Computed values

When the (11-20) face of WC-type NbN (8.9 Å thick film) is calculated with RPBE, the vacuum work function is 3.92 eV. When NbN (phase not stated) is measured, the work function is 3.92 eV.